Computed values

r2SCAN on r2SCAN+rVV10 geometries run on slab model of the orthorhombic Pca21 HfO2 (011) surface (free-standing, 8 cation layers), P ∥ c, 3 H2O(ads) per face, 37 Å² cell (remark: not checked against measurements; sensitive to the arrangement of H) finished: E_vac at the face with positive polarisation charge referenced to E_vac at the face with negative polarisation charge = -2.51 eV
HSE06 on r2SCAN+rVV10 geometries run on slab model of the orthorhombic Pca21 ZrO2 (001) surface (free-standing, 6 cation layers), in-plane lattice biaxially strained by +1.5%, c is the polar axis, negative face decorated with H⁺ and positive face with OH⁻, each at 1 per 27 Å² (remark: not checked against measurements; sensitive to the arrangement of H) finished: E_vac at the face with positive polarisation charge referenced to E_vac at the face with negative polarisation charge = 0.26 eV
r2SCAN+rVV10 run on slab model of the orthorhombic Pca21 Hf0.5Zr0.5O2 (111) surface (free-standing, 5 cation layers), polar axis: c, ordering: alternate Hf/Zr planes, surface substitution: O → NH, count on each face: 2 per 45 Å² cell (remark: not checked against measurements; sensitive to the arrangement of H) finished: E_vac at the face with positive polarisation charge referenced to E_vac at the face with negative polarisation charge = -1.49 eV, IE shift vs. bare film (from bulk E_v, avg. of both faces) = -1.13 eV